With r2SCAN, we obtain for selenium dissolved at low concentration in YMg2Cu9 [#194] (remark: it replaces Cu; with a chemical potential of -0.1 eV for the replaced atom) a heat of solution from its element of -0.97 eV.

Calculations on arsenic dissolved at low concentration in alpha-SnO with r²SCAN+rVV10 (remark: it replaces Sn; with a chemical potential of 0.0 eV for the replaced atom) yield a heat of solution from its element of 2.15 eV.

With r2SCAN, we obtain for vanadium dissolved at low concentration in ScMnGe [#189] (remark: it replaces Sc; with a chemical potential of -1.67 eV for the replaced atom) a heat of solution from its element of -0.45 eV.

Calculations on a dilute Si solute in Sc3S4 [C2/m] with r2SCAN (remark: it replaces S; with a chemical potential of -2.29 eV for the replaced atom) yield a heat of solution from its element of 1.32 eV.

Calculations on tellurium dissolved at low concentration in NiBi3 [#62] with r²SCAN+rVV10 (remark: it replaces Bi; with a chemical potential of 0.0 eV for the replaced atom) yield a heat of solution from its element of -0.17 eV.

With r2SCAN, we obtain for copper dissolved at low concentration in Sr2AuN [#63] (remark: it replaces Au; with a chemical potential of -0.93 eV for the replaced atom) a heat of solution from its element of 0.56 eV.

Calculations on aluminum dissolved at low concentration in fcc Cu with r2SCAN (remark: it replaces Cu) yield a heat of solution from its element of -0.72 eV, a heat of solution at saturation of 0.10 eV, a change of volume of 2.3 Å³ per solute atom and a strongest binding with a neighbouring vacancy of 0.06 eV.

Calculations on molybdenum dissolved at low concentration in W [#229] with r2SCAN (remark: it replaces W) yield a heat of solution from its element of 0.00 eV, a heat of solution at saturation of 0.01 eV, a change of volume of -0.2 Å³ per solute atom and a strongest binding with a neighbouring vacancy of 0.03 eV.

Calculations on manganese dissolved at low concentration in ErCu4Al8 [#139] with r2SCAN (remark: it replaces Cu; with a chemical potential of -0.63 eV for the replaced atom) yield a heat of solution from its element of -0.74 eV.

Calculations on a dilute V solute in HfMnSb2 [P-3m1] with r2SCAN (remark: it replaces Mn; with a chemical potential of -0.35 eV for the replaced atom) yield a heat of solution from its element of -0.41 eV.

With r²SCAN+rVV10, we obtain for manganese dissolved at low concentration in La3TiBi5 [#193] (remark: it replaces Ti; with a chemical potential of -0.76 eV for the replaced atom) a heat of solution from its element of 0.23 eV.

With r2SCAN, we obtain for gallium dissolved at low concentration in LiTbGe [#189] (remark: it replaces Ge; with a chemical potential of -2.46 eV for the replaced atom) a heat of solution from its element of -1.38 eV.

Calculations on selenium dissolved at low concentration in Mn2CoAl [#216] with r2SCAN (remark: it replaces Al; with a chemical potential of -0.56 eV for the replaced atom) yield a heat of solution from its element of 1.30 eV.

Calculations on a dilute Rh solute in TiCuGe [Pnma] with r2SCAN (remark: it replaces Cu; with a chemical potential of -0.05 eV for the replaced atom) yield a heat of solution from its element of -1.19 eV.

Calculations on a dilute Ti solute in MoP [P-6m2] with r2SCAN (remark: it replaces Mo; with a chemical potential of -1.16 eV for the replaced atom) yield a heat of solution from its element of -2.13 eV.

With r2SCAN, we obtain for tin dissolved at low concentration in Al [#225] (remark: it replaces Al) a heat of solution from its element of 1.14 eV, a heat of solution at saturation of 1.14 eV, a change of volume of 11.0 Å³ per solute atom and a strongest binding with a neighbouring vacancy of 0.31 eV.

With r2SCAN, we obtain for nickel dissolved at low concentration in Zr2TaRu5Si2 [#127] (remark: it replaces Ru; with a chemical potential of -0.37 eV for the replaced atom) a heat of solution from its element of -0.10 eV.

With r2SCAN, we obtain for aluminum dissolved at low concentration in Mn3Pd5 [#65] (remark: it replaces Mn; with a chemical potential of -0.88 eV for the replaced atom) a heat of solution from its element of -2.04 eV.

Calculations on a dilute Hf solute in epsilon-Cu3Sn [Pmmn] with r2SCAN (remark: it replaces Sn; with a chemical potential of 0.0 eV for the replaced atom) yield a heat of solution from its element of -0.13 eV.

With r2SCAN, we obtain for zirconium dissolved at low concentration in B2 RuAl [#221] (remark: it replaces Al; with a chemical potential of -1.42 eV for the replaced atom) a heat of solution from its element of -1.43 eV.

Calculations on gallium dissolved at low concentration in ZrCuSiAs [#129] with r2SCAN (remark: it replaces Si; with a chemical potential of 0.0 eV for the replaced atom) yield a heat of solution from its element of 0.18 eV.

With r2SCAN, we obtain for silicon dissolved at low concentration in Ni3Rh3S8 [#166] (remark: it replaces Rh; with a chemical potential of -0.93 eV for the replaced atom) a heat of solution from its element of -1.34 eV.

Calculations on hafnium dissolved at low concentration in Nb6Zn7 [#166] with r2SCAN (remark: it replaces Nb; with a chemical potential of -0.09 eV for the replaced atom) yield a heat of solution from its element of -0.36 eV.

With r2SCAN, we obtain for gallium dissolved at low concentration in Ta2Si [#140] (remark: it replaces Si; with a chemical potential of -1.64 eV for the replaced atom) a heat of solution from its element of -0.71 eV.